Calculated properties

When HfO2 (polar orthorhombic, No. 29) doped with Lu and Ta on 6.25% and 6.25% of the cation sites respectively (zero pressure, single Hf28Lu2Ta2O64 SQS realization, uniform (no nucleation or domain walls) switching through the tetragonal phase) is calculated with HSE06 on r2SCAN+rVV10 geometries (remark: not checked against measurements), the ferroelectric switching energy barrier is 74.0 meV per formula unit.
We ran DFT (PBEsol) on the polar Pca2₁ phase of ZrO2 with 3.12 cat.% Mg and compensating vacancies on 1.56% of O sites ((001) epitaxial film, biaxial strain of -1%, alloy modelled by one Zr31MgO63 SQS, spatially uniform switching via a tetragonal structure) (remark: not checked against measurements) and found that its ferroelectric switching energy barrier is 31.3 meV per formula unit, its energy offset of the reversed-polarization state from the starting state, without dopant migration is 7.9 meV per formula unit and its spontaneous polarisation along c, taken as half the switched charge is 53.1 μC cm⁻².
We ran DFT (LDA) on polar orthorhombic (Pca21) Hf0.5Zr0.5O2 with Al on 12.5% of the cation sites and F on 6.25% of the anion sites (stress-free, one quasi-random Hf14Zr14Al4O60F4 cell, uniform polarization reversal through the tetragonal structure) (remark: not checked against measurements; a more distorted form of the stress-free polar phase is lower; the tetragonal structure is distorted) and found that its ferroelectric switching energy barrier is 52.9 meV per formula unit, its energy offset of the reversed-polarization state from the starting state, without dopant migration is 31.2 meV per formula unit and its spontaneous polarisation along c, taken as half the switched charge is 41.7 μC cm⁻².
When wurtzite GaN with In on 33.3% of the cation sites ((0001) film at +3% biaxial strain, one quasi-random Ga32In16N48 cell, uniform polarization reversal through the layered hexagonal structure) is calculated with DFT (PBEsol) (remark: not checked against measurements), the ferroelectric switching energy barrier is 366.5 meV per formula unit, the energy offset of the reversed-polarization state from the starting state, without dopant migration is 0.2 meV per formula unit and the spontaneous polarisation along c, taken as half the switched charge is 112.8 μC cm⁻².
When Pca2_1 HfO2:Mo with 12.5% Mo and 6.25% charge-compensating vacancies, both on the cation sublattice (zero external stress, single Hf26Mo4O64 SQS cell, concerted ferroelectric switching by O migration across the cation layers via Pbcm) is calculated with DFT (PBEsol) (remark: not checked against measurements), the ferroelectric switching energy barrier is 129.3 meV per formula unit, the energy offset of the reversed-polarization state from the starting state, without dopant migration is -0.1 meV per formula unit and the spontaneous polarisation along c, taken as half the switched charge is 79.2 μC cm⁻².
We ran HSE06 on r2SCAN+rVV10 geometries on wurtzite GaN with Zn on 12.5% of the cation sites and Hf on 12.5% of the cation sites (stress-free, one quasi-random Ga36Zn6Hf6N48 cell, lowest unconstrained path found for polarization reversal in 48 formula units) (remark: not checked against measurements) and found that its ferroelectric switching energy barrier is 83.6 meV per formula unit.
When wurtzite GaN with Ti on 18.8% of the cation sites and compensating vacancies on 6.25% of the cation sites (stress-free, one quasi-random Ga36Ti9N48 cell, uniform polarization reversal through the layered hexagonal structure) is calculated with HSE06 on r2SCAN+rVV10 geometries (remark: not checked against measurements), the ferroelectric switching energy barrier is 288.0 meV per formula unit.
When HfO2 (polar orthorhombic, No. 29) doped with Al and Nb on 12.5% and 12.5% of the cation sites respectively (zero external stress, single Hf24Al4Nb4O64 SQS cell, concerted ferroelectric switching by O migration across the cation layers via Pbcm) is calculated with DFT (LDA) (remark: not checked against measurements), the ferroelectric switching energy barrier is 136.0 meV per formula unit, the energy offset of the reversed-polarization state from the starting state, without dopant migration is 3.7 meV per formula unit and the spontaneous polarisation along c, taken as half the switched charge is 77.2 μC cm⁻².
When polar orthorhombic (Pca21) ZrO2 with Y on 3.12% of the cation sites, Ga on 3.12% of the cation sites and compensating vacancies on 1.56% of the O sites (stress-free, one quasi-random Zr30YGaO63 cell, uniform polarization reversal with the polar and spacer layers swapping roles) is calculated with HSE06 on r2SCAN+rVV10 geometries (remark: not checked against measurements), the ferroelectric switching energy barrier is 27.4 meV per formula unit.
We ran r2SCAN+rVV10 on HfO2 (polar orthorhombic, No. 29) doped with Sc on 3.12% of cation sites and F on 1.56% of anion sites (all stresses relaxed to zero, one SQS model Hf31ScO63F, homogeneous (not domain-wall) switching with polar and spacer layers swapped) (remark: not checked against measurements; another path to the same state is lower) and found that its ferroelectric switching energy barrier is 98.0 meV per formula unit.
When wurtzite AlN doped with 16.7% Sc on the cation sites (fully relaxed, one Al40Sc8N48 SQS, lowest unconstrained polarization switching pathway found for 48 f.u.) is calculated with DFT (PBEsol) (remark: not checked against measurements), the ferroelectric switching energy barrier is 73.8 meV per formula unit.
We ran DFT (r2SCAN) on wurtzite Al0.67Sc0.33N doped with 8.33% Y on the cation sites ((0001) film, in-plane biaxial strain +3%, a single quasi-random Al28Sc16Y4N48 configuration, best (lowest) unconstrained path found for reversing P in 48 f.u.) (remark: not checked against measurements) and found that its ferroelectric switching energy barrier is 33.5 meV per formula unit.
When polar orthorhombic Hf0.5Zr0.5O2 (space group 29) with a cation-site Ce fraction of 6.25% ((111) film, in-plane biaxial strain -3%, a single quasi-random Hf15Zr15Ce2O64 configuration, best (lowest) unconstrained path found for reversing P in 32 f.u.) is calculated with r2SCAN+rVV10 (remark: not checked against measurements; the path passes a structure below both polar states), the ferroelectric switching energy barrier is 10.0 meV per formula unit.
We ran DFT (r2SCAN) on polar orthorhombic HfO2 (space group 29) with a cation-site Ti fraction of 18.8% (all stresses relaxed to zero, one SQS model Hf26Ti6O64, homogeneous (not domain-wall) switching with polar and spacer layers swapped) (remark: not checked against measurements) and found that its ferroelectric switching energy barrier is 13.0 meV per formula unit, its energy offset of the reversed-polarization state from the starting state, without dopant migration is -11.6 meV per formula unit and its spontaneous polarisation along c, taken as half the switched charge is 43.5 μC cm⁻².
When the polar Pca2₁ phase of Hf0.5Zr0.5O2 with 6.25 cat.% Ga and compensating vacancies on 1.56% of O sites (fully relaxed, one Hf15Zr15Ga2O63 SQS, lowest unconstrained polarization switching pathway found for 32 f.u.) is calculated with DFT (PBEsol) (remark: not checked against measurements), the ferroelectric switching energy barrier is 29.2 meV per formula unit.
When Pca2_1 Hf0.5Zr0.5O2:(Ga,Sc) with 6.25% Ga and 6.25% Sc on the cation sublattice and 3.12% charge-compensating V_O on the O sublattice (all stresses relaxed to zero, one SQS model Hf14Zr14Ga2Sc2O62, homogeneous (not domain-wall) switching with polar and spacer layers swapped) is calculated with HSE06 on r2SCAN+rVV10 geometries (remark: not checked against measurements; a more distorted form of the stress-free polar phase is lower), the ferroelectric switching energy barrier is 57.0 meV per formula unit.